DFT results

1. Sc5CuIn3 (P6_3/mcm): r²SCAN+rVV10 formation energy -0.4 eV per atom
2. HfMoSb4 (Cm): r²SCAN+rVV10 volume 23 Å³ per atom